Simulation summary

1. K2LiVO4 (C2/m), temp. 300 K: r2SCAN lattice thermal conductivity along the a axis within a single 100 nm grain 1.4 W/(m·K), lattice thermal conductivity along the c axis within a single 100 nm grain 1.1 W/(m·K)
2. natroxalate (Na2C2O4), temp. 300 K: r2SCAN lattice thermal conductivity along the a axis within a single 100 nm grain 2.3 W/(m·K), lattice thermal conductivity κ_L of an individual 100 nm crystallite along the b axis 2.1 W/(m·K)
3. NaY(SO4)2 (P21/m), temp. 300 K: r2SCAN lattice thermal conductivity along the a axis within a single 100 nm grain 2.2 W/(m·K)
4. eldfellite-type NaV(SO4)2, temp. 300 K: r2SCAN+U lattice thermal conductivity along the a axis within a single 100 nm grain 1.9 W/(m·K), lattice thermal conductivity κ_L of an individual 100 nm crystallite along the b axis 3.4 W/(m·K), lattice thermal conductivity along the c axis within a single 100 nm grain 1.1 W/(m·K)
5. α-NaVO3, temp. 300 K: r2SCAN lattice thermal conductivity along the a axis within a single 100 nm grain 1.5 W/(m·K), lattice thermal conductivity κ_L of an individual 100 nm crystallite along the b axis 1.1 W/(m·K), lattice thermal conductivity along the c axis within a single 100 nm grain 3.4 W/(m·K)
6. CaZn2Si2O7·H2O (Aea2), temp. 300 K: r2SCAN lattice thermal conductivity along the a axis within a single 100 nm grain 2.2 W/(m·K), lattice thermal conductivity κ_L of an individual 100 nm crystallite along the b axis 3.1 W/(m·K), lattice thermal conductivity along the c axis within a single 100 nm grain 3.1 W/(m·K)
7. CoSeO4·H2O (C2/c), temp. 300 K: r2SCAN+U lattice thermal conductivity along the a axis within a single 100 nm grain 3.7 W/(m·K), lattice thermal conductivity κ_L of an individual 100 nm crystallite along the b axis 3.1 W/(m·K), lattice thermal conductivity along the c axis within a single 100 nm grain 3.1 W/(m·K)
8. RbInP2O7 (P21/c), temp. 300 K: r2SCAN lattice thermal conductivity along the a axis within a single 100 nm grain 0.81 W/(m·K), lattice thermal conductivity along the c axis within a single 100 nm grain 1.1 W/(m·K)